First-principles data

GGA-PBEsol predicts that NiCoSi2 (P2_1, no. 4) has a length of lattice vector a of 4.413 Å, a length of lattice vector b of 4.421 Å, a unit-cell edge length c of 4.423 Å, a density ρ of 6.689 g/cm³, a mean nearest-neighbour (NN) spacing of 2.318 Å and a ∠(a, c) of the conventional cell of 90.24 °. PBE+U predicts that EuMg5SrSi3 (P4mm, no. 99) has a length of lattice vector a of 4.476 Å and a unit-cell edge length c of 11.93 Å. GGA-PBE gives ordered W0.5Mo0.5N (C2/m, no. 12) a length of lattice vector a of 12.50 Å, a length of lattice vector b of 2.854 Å, a unit-cell edge length c of 7.581 Å, a density ρ of 12.61 g/cm³, a mean nearest-neighbour (NN) spacing of 2.173 Å and a ∠(a, c) of the conventional cell of 116.0 °. GGA-PBE gives AlGa5N6 (Cm, no. 8) (biaxially strained by +1.2% in the (001) plane) a length of lattice vector a of 16.84 Å, a length of lattice vector b of 3.242 Å, a unit-cell edge length c of 5.182 Å, a density ρ of 5.397 g/cm³, a mean nearest-neighbour (NN) spacing of 1.957 Å and a shortest Al–neighbor distance in the first coordination shell of 1.918 Å. r²SCAN predicts that In2Al8P5Sb5 (Cm) (+4.5% uniaxial strain along [010]) has a length of lattice vector a of 21.68 Å, a length of lattice vector b of 4.348 Å, a unit-cell edge length c of 11.49 Å, a density ρ of 3.845 g/cm³, a mean nearest-neighbour (NN) spacing of 2.477 Å and a shortest In–neighbor distance in the first coordination shell of 2.568 Å. PBE+U predicts that ScTl3V2O8 (P-3m1) has a length of lattice vector a of 5.811 Å and a unit-cell edge length c of 7.787 Å. GGA-PBE predicts that Au2LiSb2 (I4/mmm, no. 139) (under 1.5 GPa) has a length of lattice vector a of 4.504 Å, a density ρ of 8.619 g/cm³, a mean nearest-neighbour (NN) spacing of 2.928 Å, a shortest Au–neighbor distance in the first coordination shell of 2.789 Å, a longest Au–neighbour distance in the first coordination sphere of 2.789 Å and a volume strain ε_V of -3.511 %. DFT-LDA gives Ca2BiTaO6 (I4/m) a length of lattice vector a of 5.696 Å, a unit-cell edge length c of 8.341 Å, a density ρ of 6.947 g/cm³ and a mean nearest-neighbour (NN) spacing of 2.088 Å. GGA-PBE gives NbRuN2 (P3m1, no. 156) (under 6 GPa) a length of lattice vector a of 3.254 Å, a unit-cell edge length c of 5.355 Å, a density ρ of 7.506 g/cm³, a mean nearest-neighbour (NN) spacing of 1.975 Å, a shortest N–neighbor distance in the first coordination shell of 1.898 Å and a longest N–neighbour distance in the first coordination sphere of 2.126 Å. GGA-PBE gives TiHfPb2O6 (Pmm2, no. 25) a length of lattice vector a of 4.054 Å, a length of lattice vector b of 8.012 Å, a unit-cell edge length c of 4.287 Å, a density ρ of 8.786 g/cm³ and a mean nearest-neighbour (NN) spacing of 2.054 Å. GGA-PBEsol gives CoFe3S2Se2 (Pm, no. 6) (uniaxial strain ε = -1% along [100]) a length of lattice vector a of 5.068 Å, a length of lattice vector b of 3.302 Å, a unit-cell edge length c of 6.297 Å, a density ρ of 7.166 g/cm³, a mean nearest-neighbour (NN) spacing of 2.195 Å and a shortest Co–neighbor distance in the first coordination shell of 2.194 Å. rev-vdW-DF2 predicts that ZnGe2SnTe5 (P3m1, no. 156) has a length of lattice vector a of 4.227 Å, a unit-cell edge length c of 16.19 Å, a density ρ of 6.411 g/cm³ and a mean nearest-neighbour (NN) spacing of 2.887 Å.